Computed values

Within rev-vdW-DF2, neutral W_Se (site 2 of 3) in NbWSSe3 [P3m1, No. 156] (24-atom cell) is found to have an average DOS within approximately ±0.4 eV of the Fermi level of 0.451 states/eV per atom. Within r2SCAN+SOC, ThPt2 [Fd-3m, No. 227] is found to have an average DOS within approximately ±0.4 eV of the Fermi level of 0.661 states/eV per atom.